Computed values

FeGaB (R$\bar{3}$m) by r2SCAN => volume 11.2 Å³/atom
LiBa$_3$Sc$_2$InAs$_2$O$_5$ (I$\bar{4}$m2) by r2SCAN => volume 18.4 Å³/atom